DFT results

[r2SCAN] InS4Sc2 (space group C2): net spin moment = 0.00 Bohr magnetons per atom
[r²SCAN, with independent particles] AgC2CdTi4 (space group P-6m2): imaginary refractive index k of the film at 193 nm = 2.31, film refractive index at 193 nm = 1.58
[r²SCAN+rVV10] As3SSc4 (space group Cmmm): volume per atom = 19.6 Å^3/atom
[r2SCAN] GdSiTa (space group P4/nmm): volume per atom = 21.0 Å^3/atom